HSE06 gives the yttrium-vacancy pair (Y_{Zr}–V_{O}) in monoclinic zirconium oxide (charge 0, spin 1/2, on the O site with 3 Zr at a mean 2.09 Å, about C1 symmetry, nucleus: Zr with 6 O at 2.05 to 2.27 Å, 3.49 Å from the atom with the most spin) (remark: not checked against measurements) a ⁹¹Zr nuclear quadrupole coupling constant (NQCC) of -45.6 MHz and an electric field gradient asymmetry parameter of 0.69.
HSE06 gives the nitrogen-tungsten pair (N_{O}–W_{Hf}) in hafnium zirconate (HfZrO4) in #7 (polar orthorhombic phase, Hf and Zr in alternate (001) planes, charge -1, spin 1, on the O site with 2 Hf and 2 Zr at a mean 2.19 Å, about C1 symmetry, nucleus: Zr with 6 O at 2.11 to 2.33 Å and 1 N at 2.18 Å, 3.35 Å from the atom with the most spin) (remark: not checked against measurements) a ⁹¹Zr nuclear quadrupole coupling constant (NQCC) of 30.0 MHz and an electric field gradient asymmetry parameter of 0.46.
r²SCAN on HSE06 geometries gives a silicon vacancy (V_{Si}) in zircon-type ZrSiO4 (charge 0, spin 1, about C1 symmetry, nucleus: Zr with 8 O at 1.97 to 2.37 Å, 4.27 Å from the atom with the most spin) (remark: a lower, rearranged state exists; the state is in doubt) a ⁹¹Zr nuclear quadrupole coupling constant (NQCC) of -43.9 MHz and a N↑ − N↓ in the atom's Voronoi cell of 0.004 electrons.